W(NtBu)2(NMe2)2 adsorbed on bare GaN(10-10) (coverage 0.55 × 10¹⁴ cm⁻², molecular state) was studied in r2SCAN+rVV10, where its Bader charge on the adsorbate (net, positive for electron loss) equals 0.08 e and its shift in the local vacuum level above the surface upon adsorption equals -1.01 eV. Cr on Zr's site in monoclinic ZrO2 (P21/c) (charge -2, spin 2, about C1 symmetry, nucleus: O with 1 Cr at 2.00 Å and 2 Zr at 2.00 to 2.10 Å, 2.0 Å from the atom with the most spin) was studied in PBEsol on HSE06 geometries, where its isotropic ¹⁷O hyperfine constant A_iso equals 3.10 MHz, its ¹⁷O anisotropic hfi parameter (A∥ − a)/2 equals 0.45 MHz, its electric quadrupole interaction constant eQV_zz/h of O-17 equals -0.86 MHz and its net unpaired spin inside the atomic Voronoi polyhedron equals 0.029 electrons. Within DD-r2SCAN + one-dimensional multiphonon theory with HSE06 coupling, Zr on Si's site next to a vacancy of Si in alpha-quartz SiO2 (P3221) (net spin 0 μB at charge 0 and 1 μB at charge -1) (remark: a lower electronic state was found; the carrier changes its orbital on the way; one vibration describes it poorly; near or past the s-wave limit, so it only shows fast capture; such values missed their lab check badly, and real capture can be far faster) is found to have a hole capture cross-section σ_p at 300 K via direct multiphonon emission, defect charge q = -1 before capture of 7.3e-13 cm². Within TASK, interstitial O near the interface of amorphous Al2O3 on amorphous SiO2 (0.7 Å into the amorphous SiO2 from interface 2, bonded to 1 Al + 1 Si at charge +1, bonded to 1 Al + 1 Si at charge -2) (remark: one site in one model; the defect moves or rebonds away from this site; its depth differs with its charge; the same calculation in HSE06 missed its lab check) is found to have a spacing of the (q/q−1) and (q+1/q) charge transition levels, U_eff = ε(q/q−1) − ε(q+1/q), at q = 0 of 2.23 eV and a spacing of the (q/q−1) and (q+1/q) charge transition levels, U_eff = ε(q/q−1) − ε(q+1/q), at q = -1 of 0.44 eV. perovskite BaZrO3 with 2 Ga for Zr and 1 O vacancy in 8 formula units (lowest arrangement found, stress-free, space group Amm2, pseudocubic axes a ≤ b ≤ c) was studied in r2SCAN+rVV10 (remark: this method missed its lab check; its symmetry isn't settled), where its ω_soft (E ∥ a) equals 128 cm^-1, its b-axis soft-mode frequency equals 128 cm^-1, its soft-mode frequency (E ∥ c) equals 114 cm^-1, its fraction of the a-axis ionic permittivity due to the soft mode equals 0.13, its soft-mode share of the b-axis lattice permittivity equals 0.13 and its relative contribution of the soft mode to the lattice dielectric constant along c equals 0.57. the ionization of [Au(C2H4O2)(OH)(H2O)2]²⁺ in water to H⁺ and the conjugate base [Au(C2H3O2)(OH)(H2O)2]⁺ (ligand, in any protonation state: acetate) was studied in ωB97M-V/C-PCM//B3LYP-D4 with no outer waters and a literature proton hydration energy (remark: the same calculation in ωB97M-V/SMD missed its lab check), where its pKa (25 °C) equals -18.1. the intermediate in the aqueous cleavage of the Si-O bond of Si(CH3)2(OH)-OH (a cluster model of a low-k organosilicate) by acid hydrolysis with H3O⁺ (3 further explicit waters, etchant at 1 mol/L, associative path; at this point: adduct) was studied in B3LYP-D4/C-PCM, where its Si–O(leaving group) distance equals 1.923 Å. Within PBEsol ΔSCF on HSE06 geometries, an In atom (bonded to 4 O at 2.07 to 2.25 Å and 1 N at 2.09 Å; bonded to the added N; 1.6 Å into the amorphous InGaZnO4 from the interface) at an O vacancy with 2 N in place of 2 O beside it (charge 0; 1.3 Å into the amorphous InGaZnO4 from the interface) in a stack of bilayer model 2 of a-SiO2 on top of a-InGaZnO4 (remark: atoms' shifts narrowly missed their lab check; one small model of the interface; includes a wider rearrangement of the stack; atoms move off their sites) is found to have a core-level shift (CLS) of In 3d from its mean binding energy inside the pristine (defect-free) amorphous InGaZnO4 of 0.25 eV, an initial-state component of the In 3d binding-energy shift, referenced to the average peak position inside the pristine a-InGaZnO4 of 0.20 eV and a screening contribution to the In 3d binding-energy shift with respect to the average inside the a-InGaZnO4 without the defect of 0.05 eV. The etch step *TiCl2 + HF(g) → *TiCl2-F + H (on 1 O), where F is shared with Ti (HF splitting its H-F bond) on chlorinated rutile TiO2(110) surface with 2.6 terminal and 2.6 bridging Cl atoms per nm² (site with one Ti initially coordinated to four O (1.83, 1.84, 1.96, 2.01 Å) and two Cl (2.47, 2.50 Å), 1.15 nm² surface cell) was studied in ωB97M-V//r2SCAN+rVV10 (remark: not checked against measurements; includes the strain of a crowded layer; other bonds change too; sensitive to the slab's thickness; the product isn't quite the equation's), where its product energy with respect to the separated reactants equals -0.85 eV. Within PBE0-D3(BJ) on r2SCAN+rVV10 geometries, the reaction Al-N + H2 → Al-H + H-N of one molecule with one Al-N bond in a-Al3O3N (r(Al–N) = 1.93 Å, one bond chosen for a low product energy, attacked AlO_2N_2, leaving NAl_4, angles to the bond 100°, 107°, 107°) (remark: a learned potential made the glass) is found to have a calculated E_g(Γ) before the molecule arrives of 5.61 eV, a calculated HOMO–LUMO gap of the reactant-complex cell at Γ of 5.67 eV, a calculated E_g (Γ point, TS) of 5.28 eV and a calculated band gap E_g of the simulation cell (Γ point, product) of 5.87 eV. Within r2SCAN+rVV10, ZrO2:Zn,W (6.25 and 6.25 cat%, respectively) in the monoclinic P21/c phase (no applied stress, one SQS realization with cell contents Zr28Zn2W2O64) (remark: not checked against measurements) is found to have a polycrystalline bulk modulus in the Hill approximation of 158 GPa and an isotropic aggregate shear modulus, (G_V + G_R)/2 of 85 GPa. CH3C* → CH3* + C* on an Si-terminated (210) surface of HfSi, with the axis convention b < c < a was studied in harmonic transition-state theory on r2SCAN+rVV10//rev-vdW-DF2 (remark: the same calculation in rev-vdW-DF2 missed its lab check on barriers; the surface itself rearranges), where its log10 of the reverse reaction rate per site in s⁻¹ at unit coverages and 300 °C equals 4.2. one Sb atom filling a single Ti vacancy 3.8 Å beneath the Si/Ti-terminated (0001) facet of Ti5Si3 was studied in r2SCAN+rVV10 on rescaled rev-vdW-DF2 geometries (remark: the same calculation in rev-vdW-DF2 missed its lab check on pure metals; the slab may have a lower magnetic state), where its E_subst for Sb replacing Ti, with μ(Sb) = E(SbH3, gas) − (3/2)E(H2, gas) and μ(Ti) = E(solid Ti) per atom equals 2.02 eV. Within r2SCAN + transition-state theory with a kT/h prefactor, Si dangling bond with two Si and one O back bonds near the Si(001)/HfSiO4 interface (0.6 Å into the Si from interface 2, the lower (001) face of Si against HfSiO4, total charge 0, reaction: Si-H → H in one of that atom's back bonds) (remark: one path at one site in one model; the same calculation in HSE06 missed its lab check) is found to have a log10 k_f (k_f in s⁻¹, ZPE-corrected) at 125 °C of -12.0 and a log10 k_f (k_f in s⁻¹, ZPE-corrected) at 400 °C of -1.6. A substitutional O impurity at the N site paired with a substitutional B impurity at the Si site in β-Si3N4 (P63/m) (nitrogen site having 3 silicon neighbours, mean distance 1.74 Å, excess of spin-up over spin-down worth 1 μB at charge -1 and 0 μB at charge -2, charge -1 relaxed to a metastable form) was studied in HSE06 hybrid DFT (remark: one charge is never the lowest (negative U); the pair isn't bound at some charges; from an extrapolated curve; such barriers missed their lab check, and real ones can be far lower), where its hole capture barrier E_b (classical, CCD, initial charge state q = -2) equals 1.29 eV. Within PBEsol + Kubo-Greenwood, a random distribution of N on the Si sublattice of TiSi (Pnma) (12% of Si sites, equivalent to 6.2 per 100 total lattice sites, no thermal vibrations, isotropic average) (remark: may be somewhat high, as the method gives the perfect crystal a resistivity too; the host has few or slow carriers, so it may be off severalfold; many defects may have changed form on relaxing) is found to have a residual resistivity ρ_0 of 192 μΩ cm and a ρ_res/c (c = defect concentration) of 31 μΩ cm per % of sites. Substitutional Cl in diamond cubic Si (charge 0, spin 1/2, about C1 symmetry, nucleus: Si with 4 Si at 2.35 to 2.36 Å, 3.65 Å from the atom with the most spin) was studied in DD-PBE0 on HSE06 geometries (remark: may be spin-contaminated; the isotropic part lacks core polarization), where its A_iso(²⁹Si) equals -28.3 MHz and its silicon-29 dipolar hyperfine coupling constant (A∥ − A_iso)/2 equals -2.31 MHz. The reaction SiH2CH3* → SiH(CH3)* + H* (decomposition of an adsorbed fragment; the group's H moves to a surface Ge atom that is three or more bonds from its site, and its Si atom bonds to a surface Ge atom that is two bonds from its site) at the two atoms of one dimer (Ge-SiH2CH3 and Ge-H) on otherwise adsorbate-free Si(001)-(2×1) capped by one monolayer of Ge (2.36 nm² surface cell) was studied in rev-vdW-DF2//r2SCAN+rVV10 (remark: not checked against measurements; the reference surface relaxed to a lower form), where its reaction energy into the product at the optimal site identified equals -0.12 eV. gaseous MgCp2 (name: bis(cyclopentadienyl)magnesium) was studied in binary-encounter-Bethe (BEB) theory on G0W0 levels//ωB97X-D3(BJ) (remark: not checked against measurements), where its total electron-impact ionization cross section at 70 eV equals 26.9 Å², its total electron-impact ionization cross section at 100 eV equals 25.8 Å², its total electron-impact ionization cross section at 200 eV equals 20.0 Å², its total electron-impact ionization cross section at 500 eV equals 11.5 Å² and its total electron-impact ionization cross section at 1000 eV equals 6.95 Å². the reaction Mo(C6H6)2* + O* → Mo(cyclo[CCHCHCHCHCH])(C6H6)* + OH* on Mo(321) precovered with 10.8 O per nm² (1.67 nm² cell) was studied in optB88-vdW//rev-vdW-DF2 (remark: the same calculation in rev-vdW-DF2 missed its lab check on clean surfaces' barriers; includes a transfer of charge that depends on the cell, and is probably overstated; an adsorbed state may be short-lived; it may split as it lands; the barrier may be too high, as the path starts above the reactants' lowest state), where its activation energy relative to the separately adsorbed reactants equals 2.60 eV. Within r2SCAN+rVV10, rock salt GaN with Mg on 12.5% of the cation sites and Sn on 12.5% of the cation sites (stress-free, one quasi-random Ga36Mg6Sn6N48 cell) is found to have a mean Bader charge on Ga atoms of 1.74 e, a mean Bader charge on Sn atoms of 2.23 e, a mean Bader charge on Mg atoms of 1.72 e and a mean Bader charge on N atoms of -1.80 e. Within LC-ωPBE-D3(BJ)/SMD//B3LYP-D4, hydrolytic cleavage of the indium–antimony bond of the InSb model compound In(OH)2(H2O)-SbH2 by H2O in an aqueous medium (model with 3 extra explicit waters, bond hydrolysis in pure water) (remark: this method missed its lab check; B3LYP-D4 and ωB97M-V disagree, so the saddle may be misplaced; the metal has fewer neighbors than in many solids, so may react far more easily than its film; the metal may hold too few waters; ωB97M-V's barriers on metals are below measured ones) is found to have a log10(k_Eyring/s⁻¹) per bond at 25 °C in pure water of -7.8. surface reaction Al(CH3)2ClF* → Al(CH3)ClF* + CH3* over Al-terminated D0_23-ZrAl3(110) was studied in rev-vdW-DF2 (remark: this method puts whole depositions too far uphill), where its energy of reaction with all species adsorbed separately equals -0.20 eV. S_Mo in MoSi2(10-11) (hexagonal, Si termination, site depth 4.6 Å) (relaxed S position: off-site) was studied in RPBE on rescaled rev-vdW-DF2 geometries (remark: the same calculation in rev-vdW-DF2 missed its lab check on pure metals), where its formation energy of substitutional S on the Mo site relative to H2S(g) − H2(g) and Mo(s) equals 4.39 eV. Within r2SCAN on HSE06 geometries, Cl on C's site next to Sc on Si's site in 4H-SiC (P63mc) (4H polytype, charge -1, spin 1/2, on the hexagonal site of C and the quasi-cubic site of Si, about C1 symmetry, nucleus: Si with 4 C at 1.88 to 1.89 Å and 1 Si at 2.63 Å, 2.63 Å from the atom with the most spin) (remark: rough, as it's sensitive to the k-mesh; the isotropic part lacks core polarization) is found to have an A_iso(²⁹Si) of -39.0 MHz and a silicon-29 dipolar hyperfine coupling constant (A∥ − A_iso)/2 of -1.41 MHz. Ca-substituted InAs (F-43m, 3.12% Ca occupancy on the In site, 5.6×10²⁰ cm⁻³) (neutral dopants in a periodic supercell, lattice constants fixed at the undoped r2SCAN+rVV10 values, without SOC) was studied in r2SCAN meta-GGA (remark: not checked against measurements), where its height of the valence-band maximum (VBM) above the Fermi energy equals 0.156 eV and its Fermi level position below the conduction band minimum equals 0.390 eV. An ordered monolayer of the carboxylic acid C12H25NO2 (R-COOH → RCOO* + ½ H2, R = 11-aminoundecyl) on bare Ru(0001) was studied in optB88-vdW on rev-vdW-DF2 geometries (remark: this kind of calculation missed its lab check), where its packing density with the lowest energy per molecule among 3.97, 4.54 and 5.29 equals 4.54 molecules/nm². Within PBEsol on r2SCAN geometries, Na solute in Ti2N (P42/mnm) (chemical potentials bounded by the elemental phases or spontaneous vacancy formation, competing compounds not considered) (remark: the same calculation in r2SCAN missed its lab check) is found to have an activation energy for Ti-vacancy-mediated diffusion at equilibrium under Ti-rich conditions, referenced to the most stable site of 6.11 eV and a Q (V_Ti mechanism, equilibrium, N-rich, from the most stable site) of 3.90 eV. Sr,W-codoped polar orthorhombic HfO2 (Pca2₁) with 3.12% Sr and 3.12% W on the cation sites (no applied stress, one SQS realization with cell contents Hf30SrWO64) was studied in HSE06 on r2SCAN+rVV10 geometries (remark: not checked against measurements), where its calculated VBM–CBM gap (counting any defect levels) equals 3.81 eV. Within r2SCAN molecular dynamics, a recoiling B atom in BN (hexagonal BN structure, bonded to 3 N, 192-atom cell at 0 K, at r2SCAN+rVV10's lattice, kicked about 3° off [11-20], 33° from pointing at a bonded neighbour, on a line that passes 0.1 Å from the B atom 2.5 Å ahead, one trajectory after a recoil of 81 eV) is found to have a kinetic energy of the primary knock-on atom at 22.48 fs of 1.58 eV, a kinetic energy of the primary knock-on atom at 34.98 fs of 1.72 eV, a kinetic energy of the primary knock-on atom at 51.52 fs of 3.02 eV, a kinetic energy of the primary knock-on atom at 76.46 fs of 0.92 eV, a kinetic energy of the primary knock-on atom at 114.05 fs of 1.05 eV and a kinetic energy of the primary knock-on atom at 170.71 fs of 0.82 eV. The recoil ejection of Sn from the surface of adsorbate-free rutile SnO2(110) (primary knock-on atom Sn, 1.59 Å deeper than the outermost atom, 5 Sn–O bonds to the slab, directed along the normal toward vacuum, 1.29 nm² cell, 0 K) was studied in r2SCAN meta-GGA, where its mean Sn–O anchoring bond length, pre-kick equals 2.04 Å, its pre-kick Bader charge of the kicked Sn equals 2.48 e and its average net atomic charge (Bader) per O atom bonded to it before the recoil is applied equals -1.25 e. Within r2SCAN meta-GGA, a substitutional N impurity at the O site paired with a substitutional N impurity at the O site in cubic Y2O3 (charge state +3, C1 symmetry) is found to have a d(N–N) at the defect of 1.179 Å and a total magnetic moment (spin contribution) of 1 μB.